- clean W(110), MoF6 adsorbed on a full inhibitor layer of acetic acid (bound by AcOH → C2H3O2* + ½ H2; 7.4 per nm²), 1.48 nm² surface unit cell: transition-state theory on r²SCAN+rVV10 (remark: not checked against measurements; each molecule is taken to wait as the bound ion; the adsorbed precursor is ionized, so this holds only at about one per cell; with estimated vibrations) Arrhenius activation energy for molecular desorption (400 °C) 1.57 eV, log10(ν_des / s⁻¹) for desorption of the intact molecule at 400 °C 15.3, base-10 logarithm of the rate constant for desorption of the intact molecule in s⁻¹ at 250 °C 0.1, base-10 logarithm of the rate constant for desorption of the intact molecule in s⁻¹ at 400 °C 3.5, base-10 logarithm of the rate constant for desorption of the intact molecule in s⁻¹ at 550 °C 5.7
- bare TiN(100) slab, tricarbonyl(2,3-dimethylbutadiene)ruthenium adsorbed on a full inhibitor layer of 3-hexyne (bound by hexyne → C6H9* + ½ H2; 2.8 per nm²), less one molecule per cell,, 1.78 nm² surface unit cell: transition-state theory on optB88-vdW//r²SCAN+rVV10 (remark: not checked against measurements; its electronic state is in doubt; the adsorbed precursor has a lower state, perhaps behind a barrier; with estimated vibrations) Arrhenius activation energy for molecular desorption (250 °C) 1.07 eV, base-10 logarithm of the rate constant for desorption of the intact molecule in s⁻¹ at 150 °C 7.6, base-10 logarithm of the rate constant for desorption of the intact molecule in s⁻¹ at 250 °C 10.1, base-10 logarithm of the rate constant for desorption of the intact molecule in s⁻¹ at 350 °C 11.7
- amorphous Si3N4 with 4.3 NH2 and 4.3 NH per nm², Si3H8 adsorbed, 1.16 nm² cell: transition-state theory on HSE06-D3(BJ)//r²SCAN+rVV10 (remark: not checked against measurements; one patch of a glass that a learned potential made; the slab has a lower form) Arrhenius activation energy for molecular desorption (250 °C) 0.68 eV, base-10 logarithm of the rate constant for desorption of the intact molecule in s⁻¹ at 150 °C 8.9, base-10 logarithm of the rate constant for desorption of the intact molecule in s⁻¹ at 250 °C 10.5, base-10 logarithm of the rate constant for desorption of the intact molecule in s⁻¹ at 350 °C 11.5, base-10 logarithm of the rate constant for desorption of the intact molecule in s⁻¹ at 450 °C 12.2
- amorphous SiO2 after drying, with exposed, strained Si and a free OH coverage of 1.4 per nm², HfCl4 adsorbed on a full inhibitor layer of aniline (bound by aniline → C6H6N* + H*; 1.4 per nm²), 1.45 nm² surface unit cell: transition-state theory on rev-vdW-DF2//r²SCAN+rVV10 (remark: not checked against measurements; one patch of a glass that a learned potential made; the slab has a lower form; with estimated vibrations) Arrhenius activation energy for molecular desorption (250 °C) 0.90 eV, base-10 logarithm of the rate constant for desorption of the intact molecule in s⁻¹ at 150 °C 7.3, base-10 logarithm of the rate constant for desorption of the intact molecule in s⁻¹ at 250 °C 9.3, base-10 logarithm of the rate constant for desorption of the intact molecule in s⁻¹ at 350 °C 10.7
- clean Ru(0001), (benzene)(1,3-cyclohexadiene)ruthenium adsorbed on a full inhibitor layer of (dimethylamino)trimethylsilane (bound by SiMe3(NMe2) → SiC5H14N* + ½ H2; 1.9 per nm²), 1.57 nm² surface unit cell: transition-state theory on r²SCAN+rVV10 (remark: not checked against measurements; with estimated vibrations) Arrhenius activation energy for molecular desorption (250 °C) 0.52 eV, log10(ν_des / s⁻¹) for desorption of the intact molecule at 250 °C 17.9, base-10 logarithm of the rate constant for desorption of the intact molecule in s⁻¹ at 150 °C 11.7, base-10 logarithm of the rate constant for desorption of the intact molecule in s⁻¹ at 250 °C 12.9
- bare Mo(110), MoCl5 adsorbed on a full inhibitor layer of butylphosphonic acid (bound by BuPO3H2 → PC4H10O3* + ½ H2; 5.9 per nm²), less one molecule per cell,, 1.54 nm² cell: transition-state theory on rev-vdW-DF2//r²SCAN+rVV10 (remark: not checked against measurements; each molecule is taken to wait as the bound ion; the adsorbed precursor is ionized, so this holds only at about one per cell; the reference layer relaxed to a lower form; with estimated vibrations) Arrhenius activation energy for molecular desorption (400 °C) 1.69 eV, base-10 logarithm of the rate constant for desorption of the intact molecule in s⁻¹ at 250 °C 0.5, base-10 logarithm of the rate constant for desorption of the intact molecule in s⁻¹ at 400 °C 4.2, base-10 logarithm of the rate constant for desorption of the intact molecule in s⁻¹ at 550 °C 6.5
- a-TiO2 slab with 4.1 surface OH per nm², TiCl4 adsorbed on a full inhibitor layer of butanethiol (bound by BuSH + OH* → C4H9S* + H2O; 2.7 per nm²), 1.46 nm² surface unit cell: transition-state theory on r²SCAN+rVV10 (remark: not checked against measurements; one patch of a glass that a learned potential made; with estimated vibrations) Arrhenius activation energy for molecular desorption (250 °C) 1.60 eV, log10(ν_des / s⁻¹) for desorption of the intact molecule at 250 °C 17.1, base-10 logarithm of the rate constant for desorption of the intact molecule in s⁻¹ at 150 °C -1.9, base-10 logarithm of the rate constant for desorption of the intact molecule in s⁻¹ at 250 °C 1.7, base-10 logarithm of the rate constant for desorption of the intact molecule in s⁻¹ at 350 °C 4.2
- bare Cu(111), tetrakis(ethylmethylamido)hafnium adsorbed on a full inhibitor layer of 3-hexyne (bound by hexyne → C6H9* + ½ H2; 2.7 per nm²), less one molecule per cell,, 1.48 nm² cell: transition-state theory on r²SCAN+rVV10 (remark: not checked against measurements; with estimated vibrations) Arrhenius activation energy for molecular desorption (250 °C) 0.97 eV, log10(ν_des / s⁻¹) for desorption of the intact molecule at 250 °C 20.4, base-10 logarithm of the rate constant for desorption of the intact molecule in s⁻¹ at 150 °C 8.9, base-10 logarithm of the rate constant for desorption of the intact molecule in s⁻¹ at 250 °C 11.1, base-10 logarithm of the rate constant for desorption of the intact molecule in s⁻¹ at 350 °C 12.6
- (3 NH2 + 1 NH3) per 4 top Al atoms on AlN(0001), tricarbonyl(1,3-cyclohexadiene)ruthenium adsorbed, 1.00 nm² surface unit cell: transition-state theory on ωB97M-V//r²SCAN+rVV10 (remark: not checked against measurements; the polar slab has an unscreened field) Arrhenius activation energy for molecular desorption (250 °C) 0.58 eV, base-10 logarithm of the rate constant for desorption of the intact molecule in s⁻¹ at 150 °C 10.9, base-10 logarithm of the rate constant for desorption of the intact molecule in s⁻¹ at 250 °C 12.2, base-10 logarithm of the rate constant for desorption of the intact molecule in s⁻¹ at 350 °C 13.1
- a-Al2O3 slab with 7.2 surface OH per nm², methanesulfonic acid adsorbed, 1.11 nm² surface unit cell: transition-state theory on optB88-vdW//r²SCAN+rVV10 (remark: not checked against measurements; one patch of a glass that a learned potential made; the slab has a lower form) Arrhenius activation energy for molecular desorption (250 °C) 1.40 eV, base-10 logarithm of the rate constant for desorption of the intact molecule in s⁻¹ at 150 °C 1.9, base-10 logarithm of the rate constant for desorption of the intact molecule in s⁻¹ at 250 °C 5.1, base-10 logarithm of the rate constant for desorption of the intact molecule in s⁻¹ at 350 °C 7.2, base-10 logarithm of the rate constant for desorption of the intact molecule in s⁻¹ at 450 °C 8.7
- a-Ta2O5 slab with 4.7 surface OH per nm², bis(ethylcyclopentadienyl)ruthenium adsorbed on a full inhibitor layer of (dimethylamino)trimethylsilane (bound by SiMe3(NMe2) + H* → SiC3H9* + C2H7N; 3.9 per nm²), 1.27 nm² surface unit cell: transition-state theory on HSE06-D3(BJ)//r²SCAN+rVV10 (remark: not checked against measurements; crowded by its periodic images; one patch of a glass that a learned potential made; the slab has a lower form; with estimated vibrations) Arrhenius activation energy for molecular desorption (250 °C) 0.74 eV, base-10 logarithm of the rate constant for desorption of the intact molecule in s⁻¹ at 150 °C 9.4, base-10 logarithm of the rate constant for desorption of the intact molecule in s⁻¹ at 250 °C 11.1, base-10 logarithm of the rate constant for desorption of the intact molecule in s⁻¹ at 350 °C 12.2
- bare Co(0001), tricarbonyl(trimethylenemethane)ruthenium adsorbed on a full inhibitor layer of bis(dimethylamino)dimethylsilane (bound by SiMe2(NMe2)2 → SiC6H17N2* + ½ H2; 0.7 per nm²), 1.47 nm² cell: transition-state theory on rev-vdW-DF2//r²SCAN+rVV10 (remark: not checked against measurements; with estimated vibrations) Arrhenius activation energy for molecular desorption (250 °C) 2.29 eV, base-10 logarithm of the rate constant for desorption of the intact molecule in s⁻¹ at 150 °C -9.1, base-10 logarithm of the rate constant for desorption of the intact molecule in s⁻¹ at 250 °C -3.9, base-10 logarithm of the rate constant for desorption of the intact molecule in s⁻¹ at 350 °C -0.3
- amorphous HfO2 with 6.7 OH per nm², tetrakis(ethylmethylamido)hafnium adsorbed on a full inhibitor layer of (dimethylamino)trimethylsilane (bound by SiMe3(NMe2) + H* → SiC3H9* + C2H7N; 2.5 per nm²), 1.19 nm² cell: transition-state theory on ωB97M-V//r²SCAN+rVV10 (remark: not checked against measurements; one patch of a glass that a learned potential made; with estimated vibrations) Arrhenius activation energy for molecular desorption (250 °C) 1.02 eV, base-10 logarithm of the rate constant for desorption of the intact molecule in s⁻¹ at 150 °C 8.3, base-10 logarithm of the rate constant for desorption of the intact molecule in s⁻¹ at 250 °C 10.6, base-10 logarithm of the rate constant for desorption of the intact molecule in s⁻¹ at 350 °C 12.2
- wurtzite CoO(0001) with 5.7 bridging OH per nm² (a model of cobalt's native oxide), (dimethylamino)trimethylsilane adsorbed, 1.40 nm² cell: transition-state theory on HSE06-D3(BJ)//r²SCAN+rVV10 (remark: not checked against measurements) Arrhenius activation energy for molecular desorption (250 °C) 0.69 eV, base-10 logarithm of the rate constant for desorption of the intact molecule in s⁻¹ at 150 °C 9.3, base-10 logarithm of the rate constant for desorption of the intact molecule in s⁻¹ at 250 °C 10.9, base-10 logarithm of the rate constant for desorption of the intact molecule in s⁻¹ at 350 °C 12.0, base-10 logarithm of the rate constant for desorption of the intact molecule in s⁻¹ at 450 °C 12.7